compound; symmetry; case; method; relative area of the {0001} form in the equilibrium morphology [%]
Na2ThAs2; P-3m1; face: (0 0 1); r2SCAN meta-GGA; 50